DFT results

Si(100)-(2×1), with one Br on each dimer atom, etch step (*Si)SiBr3 → *SiBr + SiBr2(g) (SiBr2 leaving; once the site has reacted with 2 HBr), 1.18 nm² cell; r²SCAN+rVV10 (remark: this method missed its lab check on barriers; includes the strain of a crowded layer); activation barrier: 1.23 eV; reverse barrier (from the adsorbed products): 1.12 eV
(0001)-oriented rhenium with a clean surface, etch step SF6(g) → 3 F (each on 1 Re) + SF3 (near the surface, with no covalent bond to it), where the SF3 is held as a cation (SF6 breaking its S-F bond), surface unit cell of 1.05 nm²; RPBE//r²SCAN+rVV10 (remark: not checked against measurements); activation barrier (from the adsorbed state): 0.37 eV; transition-state energy (relative to the separated reactants): 0.59 eV; reverse barrier: 2.75 eV; overall barrier (largest rise from any state to a later one): 0.59 eV